Calculated properties

When In₂O₆SnZn in No. 146 is calculated with TASK, the calculated E_g,dir^TASK − E_g,fund^TASK is 0.06 eV. We ran perturbation theory (r²SCAN) on O₄Y₂ in No. 12 and found that its optical dielectric constant (AMSET input) is 3.9. When LiInSn2Se6 in Cc is calculated with HSEsol, the calculated band gap is 2.25 eV. When Ag₃AlMg in No. 14 is calculated with r2SCAN, the cell volume per atom is 17.0 Å³ per atom.